Computed values

HSE06 run on In2AlP3 [Cmc21], (110) surface, 11.9 Å film finished: EA = 3.5 eV
TASK run on ordered Mg0.5Hg0.5S(11-20) surface [R-3m], 7.9 Å thin film finished: EA = 3.1 eV
HISS run on CaO4Cl2, freestanding sheet finished: EA = 0.8 eV
LDA run on Cu2GeS2Se(010) surface [Imm2], 5.6 Å thin film finished: EA = 4.7 eV
HSE06@PBE run on HfZrSSe3 [Cm], freestanding sheet, 1 layer thick finished: EA = 4.8 eV
HSE06 run on Cs2PdS2 [Cmc21], (010) surface, 12.5 Å film finished: EA = 1.6 eV
HLE17 run on Ag2SiS3(100) surface [Cmc2_1], 5.7 Å thin film finished: EA = 4.4 eV
HSE06 run on LiMnF4 (lithium manganese fluoride) [P2_1/c], (010)-oriented surface, 11.6 Å thin film finished: EA = 5.1 eV
r²SCAN run on RbAuSeS2(001) surface [C2/c], 13.7 Å thin film finished: EA = 3.1 eV
r²SCAN run on Ag2HgSiS3Se(010) surface [Cm], 3.9 Å thin film finished: EA = 5.0 eV
HSEsol run on ordered TlBr0.8I0.2(110) surface [C2/m], 8.9 Å thin film finished: EA = 2.6 eV
HSE06 run on KZnSb (potassium zinc antimonide) [P6_3/mmc], (11-20)-oriented surface, 4.5 Å thin film finished: EA = 2.1 eV
HSE12 run on CsVI3 (cesium vanadium iodide) [P6_3/mmc], (10-10)-oriented surface, 6.9 Å thin film (remark: not the ground state) finished: EA = 1.4 eV
PBEsol run on ordered ZnSe0.5Te0.5(110) surface [I-42d], 10.4 Å thin film finished: EA = 3.7 eV
r²SCAN run on InSbSe, freestanding sheet (remark: doubtful) finished: EA = 3.7 eV
r²SCAN run on zircon-type BiVO4(100) surface, 3.7 Å thin film finished: EA = 4.0 eV
r²SCAN run on LiFeO3 (lithium iron oxide) [Pnna], (100)-oriented surface, 9.5 Å thin film (remark: not the ground state) finished: EA = 6.8 eV
HISS run on ordered InP0.5As0.5(100) surface [Pmn2_1], 10.6 Å thin film finished: EA = 3.9 eV
HSE06 run on LiAlO2 [I41/amd], (110) surface, 9.6 Å film finished: EA = 1.5 eV
MS0 run on LiAgSO4(100) surface [I-4], 5.1 Å thin film finished: EA = 3.4 eV
HSE06+D3(BJ) run on Pt3TeS5 [Cm], freestanding sheet, 1 layer thick (remark: doubtful) finished: EA = 4.0 eV
BEEF-vdW run on ScSbTe3(010) surface [Pnma], 8.4 Å thin film finished: EA = 4.4 eV
HSE06+D3(BJ) run on Re2SSeTe2 [P-1], sheet, 1 layer finished: EA = 3.8 eV
rVV10 run on VTeSe4 [P-1], freestanding sheet, 1 layer thick finished: EA = 5.0 eV